- Hf2ZrSeS5, freestanding sheet: PBE ionization potential 6.01 eV
- Sb2S3 [R-3m], neutral S-on-Sb antisite, under +1.5% of biaxial strain in the (0001) plane, 35-atom cell, S-rich: PET-OMat-S+D3(BJ) (machine-learned potential) energy of formation 0.99 eV